(110)-oriented MgF<sub>2</sub> surface, reaction Mg(hfac)* + F* → Mg vacancy + MgF(hfac)(g) at a top Mg atom (originally bonded to 5 F), 1.58 nm² surface cell / rev-vdW-DF2//r2SCAN+rVV10 (remark: not checked against measurements) / etch product desorption energy 5.05 eV